Computed values

Q: What does SOGGA11 give for AlCo5 [P-62m]?
A: The DOS near E_F (about ±0.2 eV) is 1.399 states/eV per atom, the spin polarisation in the vicinity of the Fermi level is -63.21 %, the maximum site-projected spin moment is 1.450 Bohr magnetons, the magnetocrystalline anisotropy energy (positive for an easy axis) is -0.005 meV per atom, the E_MCA/V (easy axis positive) is -0.065 MJ/m³ and the orbital moment m_orb of the most strongly magnetic element is 0.081 Bohr magnetons.